DFT results

orthorhombic CaBi₂O₆ (Pnma, no. 62)
functional: DFT (r2SCAN)
average volume per atom: 13.9 Å3/atom

Ba17Ti14O44(O2) (Immm)
functional: r2SCAN+U+rVV10
average volume per atom: 13.8 Å3/atom

monoclinic Sr₁₆Ta₇MoO₂₄N₇F (Pm, no. 6)
functional: DFT (r2SCAN)
average volume per atom: 14.8 Å3/atom

Nb9Sn4C6 (R-3m)
functional: DFT (PBEsol)
average volume per atom: 14.4 Å3/atom

monoclinic ordered Bi₂Te₂.₅S₀.₅ (Cm, no. 8)
functional: vdW-DF-cx
average volume per atom: 32.6 Å3/atom

orthorhombic ordered W₀.₅Mo₀.₅Se₂ (Pmma, no. 51)
functional: r2SCAN+rVV10
average volume per atom: 20.7 Å3/atom

NaLiSc2Hf4S12 (C2/m)
functional: r2SCANh
average volume per atom: 22.8 Å3/atom

hexagonal Y₃Th₂Sn₃ (P6₃/mcm, no. 193)
functional: DFT (r2SCAN)
average volume per atom: 30.0 Å3/atom